We ran DFT-HSE06 on the (110) facet of wolframite-type iron(II) molybdate in #13 (thickness t = 3.6 Å) and found that its net spin moment is 0.67 Bohr magnetons per atom.
We ran DFT-HSE06 on the (11-20) facet of NiAs-type cobalt monoantimonide in #194 (thickness t = 3.8 Å) and found that its net spin moment is 0.89 Bohr magnetons per atom.
We ran DFT-HSE06 on cubic silver cobalt manganese selenide AgCo4MnSe8 in #216 and found that its net spin moment is 0.29 Bohr magnetons per atom.
When the (10-10) facet of trigonal intermetallic MnNi3Zn2 in #164 (thickness t = 3.5 Å) is calculated with HSE12, the net spin moment is 0.96 Bohr magnetons per atom.
When orthorhombic intermetallic V2Pd3Au3 in #69 is calculated with DFT-PBEsol, the net spin moment is 0.65 Bohr magnetons per atom.
When the (100) facet of tetragonal intermetallic FePtNi2 in #119 (thickness t = 5.4 Å) is calculated with DFT-r2SCAN, the net spin moment is 1.33 Bohr magnetons per atom.
When TaVCrCo in I4/mmm is calculated with DFT (LDA), the net spin moment is 0.00 Bohr magnetons per atom.
We ran optB86b-vdW on orthorhombic ordered FeCoSi0.5Ge0.5 in #31 and found that its net spin moment is 0.87 Bohr magnetons per atom.
When a slab model of the (101) surface of intermetallic W2Mo (parent-cubic {310} orientation, thickness of about 12 Å, with replacement of the outermost tungsten by chromium) is calculated with DFT-r2SCAN (remark: doubtful), the net spin moment is 0.36 Bohr magnetons per atom.
We ran DFT-HSE06 on the (001) facet of tetragonal hafnium cobalt nitride Hf2CoN2 in #139 (thickness t = 5.8 Å) and found that its net spin moment is 0.18 Bohr magnetons per atom.
We ran DFT-HSE06 on orthorhombic erbium manganite (ErMnO3) in #62 and found that its net spin moment is 1.40 Bohr magnetons per atom.
When the (110) facet of tetragonal intermetallic MnPd4 in #87 (thickness t = 4.3 Å) is calculated with DFT-HSE06 (remark: not the ground state), the net spin moment is 1.02 Bohr magnetons per atom.
When the (001) surface of SmScSi in I4/mmm (7.8 Å film) is calculated with DFT-r2SCAN, the net spin moment is 1.96 Bohr magnetons per atom.
We ran HSE12s on a slab model of the (0001) surface of intermetallic Pt3Ag2 (~12 Å thick, outermost Pt replaced by Ni) (remark: doubtful: the run may have ended in a false, metastable or unconverged electronic or spin state) and found that its net spin moment is 0.39 Bohr magnetons per atom.
When the (010) facet of monoclinic iron(II) pyrophosphate (Fe2P2O7) in #14 (thickness t = 9.8 Å) is calculated with GAM, the net spin moment is 0.73 Bohr magnetons per atom.
We ran GAM on the (10-10) surface of AmCl3 in P63/m (12.7 Å film) and found that its net spin moment is 1.50 Bohr magnetons per atom.